Simulation summary

At the DFT (r2SCAN) level, the substitutional-interstitial V-O pair (V on the Cu site) in Cu (Fm-3m) (108-site supercell, pair separation 3.01 Å, 3 common host neighbors, O coordinated by 6 Cu) shows a magnetic moment of V of 2.19 μB and a magnetic moment of O of 0.01 μB.
At the DFT (r2SCAN) level, V migration by the interstitial mechanism in WSi2 (I4/mmm) shows a magnetic moment of V (at the transition state) of 0 μB, a relaxation volume (at the transition state) of 22.8 Å³, a shortest V-Si distance (at the transition state) of 2.05 Å and a shortest V-W distance (at the transition state) of 2.41 Å.